DFT results

When randomly distributed Al vacancies in titanium trialuminide in I4/mmm (D0_22 phase, defects on 16% of Al sites, or 12.0 per 100 total sites, no lattice vibrations, isotropic average) is calculated with LDA + Kubo-Greenwood on PBEsol geometries (remark: not checked against measurements; the lattice partly rebuilt itself on relaxing; a cell changed shape, which a film might not allow; not fully relaxed), the residual resistivity is 148 μΩ cm and the residual resistivity per defect concentration is 12 μΩ cm per % of sites.